Computed values

Ba2ScPd4Sn3 (P-4m2), neutral Sc-on-Sn antisite (5-fold site), 30-atom cell, from the pure elements
functional: optB88-vdW
remark: doubtful: it includes the strain energy of another functional's geometry
defect formation energy: 0.0 eV

TaZrScO₆(100) surface (P4₂nm, tetragonal), 7.2 Å thick film
functional: HSE06 hybrid DFT
calculated E_gap: 5.0 eV